Computed values

- MgO12W4 in P1: r2SCAN+U shifted to the HSE06 gap computed absorption edge offset above Eg 0.43 eV, direct absorption edge (α = 10 μm⁻¹) 1.21 eV, direct absorption coefficient at 589 nm 17 per μm, η_max of an ideal 0.5 μm thick solar cell (direct transitions only) 13.4 %
- HfPbTe4Tl2 in C2/c: r2SCAN+rVV10 Hf–Te nearest-neighbor distance 2.87 Å, Pb–Te nearest-neighbor distance 3.20 Å, Tl–Te nearest-neighbor distance 3.34 Å
- Co2CuHf3 in P4/mmm: r²SCAN Hf–Co nearest-neighbor distance 2.74 Å, Hf–Cu nearest-neighbor distance 2.79 Å
- O7Ra3Tc2 in I4/mmm: r²SCAN enthalpy of formation -2.39 eV/atom
- CaHfSb in P4/nmm: r2SCAN+rVV10 Re εr at 633 nm wavelength 1.2, ε″(633 nm) 12
- AgPd4S in C2/c: r²SCAN interband ε2 averaged over 800–2500 nm 31
- Ga5LaPt3 in Pnma: r²SCAN La 5d PDOS at EF (states/eV/La atom) 0.54, La 4f PDOS at EF (states/eV/La atom) 0.10, Pt 5d PDOS at EF (states/eV/Pt atom) 0.19, Ga 4s PDOS at EF (states/eV/Ga atom) 0.051, Ga 4p PDOS at EF (states/eV/Ga atom) 0.28
- RhZnZr4 in P4/mmm: r²SCAN reflectivity (450 nm) 57 %, reflectivity (550 nm) 60 %, reflectivity (633 nm) 60 %, reflectivity (650 nm) 59 %